DFT results

crystal  symmetry  case  functional  remark  highest optical phonon frequency at Γ [cm^-1]
Ti2Se  P63/mmc  -  r2SCAN  without LO-TO splitting  334
InSb3STe5  Pm  -  rVV10  without LO-TO splitting  164
Pd5Ge  R32  -  HSE06  without LO-TO splitting  225
Pt5Ti  Cmmm  in the TiRu5 lattice  HSE06  without LO-TO splitting  266